YPd2Bi in Fm-3m, electrons; r2SCAN + SOC (remark: The undoped crystal's own electrons and holes change the coefficient by 10 μV/K or more up to 10²¹ per cm³ at 300 K, up to 10²¹ at 600 K and up to 10²¹ at 900 K, and the second set's often at heavier doping and lower temperature too. Those values, of which some even have their sign reversed, hang on the overlap, and on giving electrons and holes the same relaxation time. HSE06 gives these bands no gap); 600 K Seebeck coefficient when doped to 1e+18 carriers per cubic centimeter: 4 μV/K; 600 K Seebeck coefficient when doped to 1e+19 carriers per cubic centimeter: 4 μV/K; 600 K Seebeck coefficient when doped to 1e+20 carriers per cubic centimeter: 3 μV/K; 600 K Seebeck coefficient when doped to 1e+21 carriers per cubic centimeter: -14 μV/K
monoclinic Cd2Sn2AsP3 in C2; r2SCAN and r2SCAN+rVV10; static dielectric constant: 14.1